Pd₆Bi₂Te (space group Immm)
functional: r2SCAN meta-GGA
D(E_F): 0.44 per eV per atom

SrThP2S8 (space group P42/mbc)
functional: r2SCAN+rVV10
VB1–VB2 splitting: 0.00 eV

Zr3Ni4Sb4 (space group I-42m)
functional: r2SCAN meta-GGA
elastic tensor component C11: 222 GPa
elastic tensor component C12: 67.8 GPa
elastic tensor component C13: 66.1 GPa
elastic tensor component C33: 213 GPa
elastic tensor component C44: 62.5 GPa
elastic tensor component C66: 67.8 GPa

EuZrSe₃ (space group Pnma)
functional: HSE06 hybrid DFT
computed smallest direct gap: 0.59 eV